Simulation summary

Calculations on SrMg4AsP7 [P1] with HSE06 (remark: doubtful: it includes the strain energy of another functional's geometry) yield a mixing energy relative to Sr5AsP7 and Mg5AsP7 in the Cm structure of 11.81 meV atom⁻¹.
With B3LYP+SOC, we obtain for HgZn3S4 [P-43m] a cell volume per atom of 22.2 Å^3/atom.
Calculations on Li2ReBr6 [R-3] with r²SCAN+rVV10 (remark: not the ground state) yield a highest phonon frequency at q = 0 for the cell used in the calculation of 276.6 cm^-1 and a largest single-site spin moment (m_max) of 2.202 μB.
With HSE06+BSE, we obtain for ThO2 [Fm-3m] (-2.25% uniaxial strain along [111], other dimensions held) (remark: doubtful) a binding energy of the lowest Q = 0 exciton of 0.501 eV and a n at 589 nm including e–h interaction of 2.189. In experiments on unstrained ThO2 (Fm-3m), the refractive index is 2.2 (visible spectrum).
Calculations on KAgO2 [C2/c] (ε_biax = +0.5% in the (001) plane) with r2SCAN yield a cell volume per atom of 19.8 Å^3/atom.
Calculations on LaAgZn2 [F-43m] with r2SCAN yield a formation energy per atom of -0.22 eV atom⁻¹.
Calculations on BaAgSeF [P4/nmm] with PBEsol yield a cell volume per atom of 21.6 Å^3/atom.
With PBEsol, we obtain for ScTi2Al4 [I4/mmm] an elastic stiffness constant C33 of 169.1 GPa, an elastic stiffness constant C44 of 80.04 GPa, an isotropic Poisson ratio (VRH) of 0.228, a longitudinal sound speed in the polycrystalline material of 7.557 km/s, a transverse acoustic velocity vT in polycrystalline form of 4.485 km/s and a Debye temperature ΘD from the average sound velocity of 573.1 K.
Calculations on MoW5Pt2 [C2/m] with r2SCAN yield a theoretical VBM–CBM gap of 0.00 eV.
Calculations on CsKCl2 [R-3m] (on the lattice of CsAgCl2) with HSE06 yield a theoretical lowest direct bandgap of 4.185 eV.
With PBEsol, we obtain for Hf3ZrC4 [Pm-3m] a dimensionless electron–phonon coupling λel-ph of 0.175 and an electronic mean free path at room temperature of 22.85 nm.
Calculations on Sc3Ni2Ga [P4/mmm] with HSE06 (remark: without LO-TO splitting) yield a top zone-centre optical mode of 286 cm^-1.
With r²SCAN50, we obtain for monoclinic InSe [C2/m] (+1.12% shear deformation between [010] and [100]) a theoretical lowest direct bandgap of 4.101 eV. Experiment gives unstrained InSe (layered) a smallest direct gap of 1.42 eV (optical).
Calculations on Ba2SnPbO6 [R3] with MACE-MPA-0 (machine-learned potential) yield a cell volume per atom of 17.6 Å^3/atom.
Calculations on C15 TiCr2 (-0.5% uniaxial deformation along [111]) with HSE06 yield an electronic density of states near the Fermi level (within about 0.2 eV) of 0.329 states/eV per atom, an E_strained − E_unstrained of 0.250 meV atom⁻¹ and a uniaxial stress σ (positive in tension) of -1.270 GPa.
With PBEsol, we obtain for Ta2NbVN4 [Pmm2] (remark: without LO-TO splitting) a top zone-centre optical mode of 661 cm^-1.
With GW (G₀W₀@r²SCAN), we obtain for Cd2YPO6 [R-3] a theoretical lowest direct bandgap of 3.671 eV.
Calculations on TaPd2 [Immm] (ε_biax = +3.6% in the (001) plane) with LDA (remark: doubtful: the average over energy may be far from the value at the Fermi level itself, and can even change the other way) yield an electronic density of states near the Fermi level (within about 0.2 eV) of 0.613 states/eV per atom.
With PBEsol, we obtain for BaPtCuZn [R3m] a bulk modulus K of 62 GPa.
With PET-OMAD-S (machine-learned potential), we obtain for CaMg2Te3 [Cmcm] a formation energy per atom of -1.01 eV atom⁻¹.
Calculations on Zr8Co3Ni [P422] with HSE06 yield a theoretical VBM–CBM gap of 0.00 eV.
Calculations on Mg2AgInSe4 [I-42m] (+1.5% biaxial strain in the (100) plane) with HSE06 yield a theoretical VBM–CBM gap of 2.08 eV.
Calculations on KBrCl2 [R-3m] with PBEsol yield a CBM effective mass of 1.01 m_e.
Calculations on YGaAl2N4 [Pmm2] (+3.6% uniaxial deformation along [010]) with r2SCAN (remark: without LO-TO splitting) yield a top zone-centre optical mode of 726 cm^-1.